First-principles data

crystal  space group  system  method  remark  isotropic ⁹¹Zr hyperfine coupling a [MHz]
monoclinic ZrO2  P21/c, no. 14  Mg substituting for Zr neighboring Cl substituting for O (Mg_Zr–Cl_O), charge -2, spin 1/2, on the O site with 3 Zr at a mean 2.09 Å, about C1 symmetry, nucleus: Zr with 7 O at 2.07 to 2.27 Å, 3.18 Å from the atom with the most spin  hybrid DFT (HSE06)  hardly checked against measurements for such a metal; much of the isotropic part may be the PAW potential's error; the isotropic part is numerically unsure by about 3 MHz; the orbital term is left out, and may be large; the isotropic part lacks core polarization  29.4